Calculated properties

* zirconium molybdate (ZrMo2O8) [C2/m], shear strain of +3.38% between the [100] and [010] directions: r²SCAN+D3(BJ) energy relative to the unstrained cell 2.155 meV/atom, shear stress 1.397 GPa
* AgTeO [P1], -1% (001) biaxial strain: PET-OMAD-S (machine-learned potential) (remark: doubtful: it relaxed to a cell whose proportions differ from the given one's by over 8%) energy relative to the unstrained cell -2.986 meV/atom, mean in-plane stress, positive in tension 1.351 GPa
* B2NP [P-4m2], -1% (001) biaxial strain: WC energy relative to the unstrained cell 2.749 meV/atom, mean in-plane stress, positive in tension -5.178 GPa
* Al2BAs3 [P3m1], +1% biaxial strain in the (0001) plane: r2SCAN energy relative to the unstrained cell 2.177 meV/atom, mean in-plane stress, positive in tension 1.738 GPa
* chalcopyrite MgSiAs2 [I-42d], -0.8% biaxial strain in the (100) plane: PBEsol energy relative to the unstrained cell 0.861 meV/atom, mean in-plane stress, positive in tension -0.718 GPa
* TiSn3S3Se5 [P3m1], +1.6% uniaxial deformation along [1-100], cell otherwise fixed: r²SCAN+D3(BJ) energy relative to the unstrained cell 2.296 meV/atom, uniaxial stress, positive in tension 1.875 GPa
* CdLa3O [Pm-3m], ε_[110] = +2%, uniaxial: OFR2 energy relative to the unstrained cell 2.791 meV/atom, uniaxial stress, positive in tension 1.791 GPa
* In5As4Sb [R3m], ε_[11-20] = +1.5%, uniaxial: HSE06 energy relative to the unstrained cell 1.443 meV/atom, uniaxial stress, positive in tension 1.081 GPa
* lithium peroxide (LiO) [P-62m], ε_[1-100] = +1%, uniaxial: optB88-vdW energy relative to the unstrained cell 0.397 meV/atom, uniaxial stress, positive in tension 1.516 GPa
* zinc-blende CdTe [F-43m], +0.8% uniaxial strain along [110]: PBEsol+D3 energy relative to the unstrained cell 0.216 meV/atom, uniaxial stress, positive in tension 0.270 GPa
* Ag2InBS4 [I-4], +3% biaxial strain in the (001) plane, other dimensions held: PET-OMat-S (machine-learned potential) energy relative to the unstrained cell 15.16 meV/atom, mean in-plane stress, positive in tension 3.624 GPa
* Ta3Nb3As3Sb2P [C2], -2.25% (001) biaxial strain, out-of-plane dimension fixed: BEEF-vdW energy relative to the unstrained cell 24.70 meV/atom, mean in-plane stress, positive in tension -9.747 GPa
* In4Al2AsSb5 [P3m1], +2% (0001) biaxial strain, out-of-plane dimension fixed: r²SCAN+D3(BJ) energy relative to the unstrained cell 9.264 meV/atom, mean in-plane stress, positive in tension 2.236 GPa
* zinc tin antimonide (ZnSnSb2) [I-42d], +3.6% (001) biaxial strain: LDA energy relative to the unstrained cell 16.92 meV/atom, mean in-plane stress, positive in tension 2.439 GPa
* 9R-barium ruthenate, ε_[0001] = +0.8%, uniaxial: PET-MAD-S 1.6 (machine-learned potential) energy relative to the unstrained cell 0.490 meV/atom, uniaxial stress, positive in tension 1.400 GPa
* cubic calcium fluoride, ε_[111] = -1.5%, uniaxial: r2SCAN energy relative to the unstrained cell 1.097 meV/atom, uniaxial stress, positive in tension -1.499 GPa
* Al2TeSe4 [I4/m], ε_[110] = -2%, uniaxial: r2SCAN energy relative to the unstrained cell 1.221 meV/atom, uniaxial stress, positive in tension -0.749 GPa
* silicon phosphide (SiP) [P-3m1], +2% (0001) biaxial strain: PET-OMat-S+D3(BJ) (machine-learned potential) energy relative to the unstrained cell 8.662 meV/atom, mean in-plane stress, positive in tension 3.534 GPa
* NaGaAs [C2/m], -3% (001) biaxial strain: PET-OMat-S (machine-learned potential) energy relative to the unstrained cell 8.511 meV/atom, mean in-plane stress, positive in tension -1.947 GPa
* NaTl3Br4 [Cmmm], ε_[010] = +1%, uniaxial: r2SCAN energy relative to the unstrained cell 0.436 meV/atom, uniaxial stress, positive in tension 0.393 GPa
* TiAu2 [I4/mmm], +2.4% (100) biaxial strain, out-of-plane dimension fixed: MACE-MPA-0 (machine-learned potential) energy relative to the unstrained cell 22.02 meV/atom, mean in-plane stress, positive in tension 7.820 GPa
* In6WO12 [R-3], +3% (0001) biaxial strain, out-of-plane dimension fixed: PBEsol energy relative to the unstrained cell 22.66 meV/atom, mean in-plane stress, positive in tension 9.092 GPa
* PbCdSn2Se4 [C2/m], +1.5% (010) biaxial strain: PBEsol energy relative to the unstrained cell 3.216 meV/atom, mean in-plane stress, positive in tension 1.297 GPa
* InGaAsSb [Pmm2], -4.5% uniaxial deformation along [100], cell otherwise fixed: PBEsol energy relative to the unstrained cell 17.07 meV/atom, uniaxial stress, positive in tension -4.359 GPa